{"compound": "reduced-density amorphous InGaZnO4 (ρ = 4.75 g cm⁻³)", "system": "In atom (with a share of the trapped electrons; neighbours O at 2.13, 2.15, 2.25 and 2.33 Å; nearest metal In at 2.96 Å; 1.65 Å from the defect) at an O vacancy (charge 0; the missing O was bonded to 3 In; nearest metals In at 1.7 Å, In at 1.9 Å, In at 2.0 Å, Zn at 3.1 Å and Zn at 3.4 Å)", "method": "LAK on r2SCAN geometries", "remark": "such values missed their lab check, which had only other elements; a learned potential made the glass", "C_Q(¹¹⁵In) [MHz]": -212, "EFG asymmetry parameter η": 0.82}